Computed values

We ran DD-PBE0 on HSE06 geometries on Si-site Cr (Cr_{Si}) in quartz (silicon(IV) oxide) (space group P3221) (charge 0, spin 1, about C2 symmetry, nucleus: O with 1 Si at 1.62 Å and 1 Cr at 1.74 Å, 1.74 Å from the atom with the most spin, mean of 2 alike, the higher in isotropic coupling's size of 2 such) and found that its ¹⁷O isotropic hyperfine coupling constant is 2.11 MHz, its ¹⁷O axial hyperfine parameter b with A∥ = a + 2b is 3.20 MHz, its quadrupolar coupling constant χ of oxygen-17 is -4.55 MHz and its atomic spin population (Voronoi partitioning) is 0.031 electrons.

When interstitial Ti in monoclinic HfO2 (space group P21/c) (charge -1, spin 1/2, about C1 symmetry, nucleus: O with 4 Hf at 2.10 to 2.25 Å, 3.24 Å from the atom with the most spin) is calculated with hybrid DFT (HSE06), the ¹⁷O isotropic hyperfine coupling constant is -16.4 MHz, the ¹⁷O axial hyperfine parameter b with A∥ = a + 2b is -3.58 MHz, the quadrupolar coupling constant χ of oxygen-17 is -0.97 MHz, the electric field gradient asymmetry parameter is 0.12, the atomic spin population (Voronoi partitioning) is 0.051 electrons and the s contribution to the site's PAW-sphere spin magnetisation is 0.002 electrons.